Calculated properties

Crystal & Symmetry & Functional & Remark & Magnetic moment [μB/atom] \\
\hline
HfFe$_4$P$_{12}$ & Im-3 & r2SCAN & - & 0.0 \\
YRe$_3$B$_4$ & P6$_3$/m & PBE & - & 0.0 \\
MgFeAs & P-62m & r2SCAN & - & 0.0 \\
Na$_2$Fe(O$_2$)(PO$_4$) & P-1 & r2SCAN+U & - & 0.0 \\
BaTe2 & I4/mcm & r2SCAN+rVV10 & - & 0.0 \\
BaCrS$_2$ & P4/nmm & r2SCAN & - & 0.0 \\
OsO$_2$F & C2/c & r2SCAN+rVV10 & - & 0.0 \\
LiMgCr$_2$O$_7$ & P1 & r2SCAN+U & the magnetic order is undecided & 0.1 \\
MgClF & Pnma & PBE & - & 0.0 \\
CsCuSe & Cmce & r2SCAN+rVV10 & - & 0.0 \\
CuCs$_2$B$_2$O$_5$ & Cc & r2SCAN & - & 0.0 \\
Y$_3$IrAl$_5$ & P-62m & r2SCAN & - & 0.0 \\